With HSE06, we obtain for Sc2AsSbO8 in Cmmm a computed minimum vertical band gap of 2.998 eV.
Calculations on LuCoGaO4 in Cm with PBEsol yield a net magnetization of 0.00 μB per atom.
Calculations on Mg3Be2SSe4 in I-4m2 with r2SCAN yield a wavenumber of the lowest-lying optical phonon at the Brillouin zone centre (negative if imaginary) of 49.27 cm⁻¹.
With sX-LDA, we obtain for VHf2SSe5 in P3m1 a net magnetization of 0.13 μB per atom.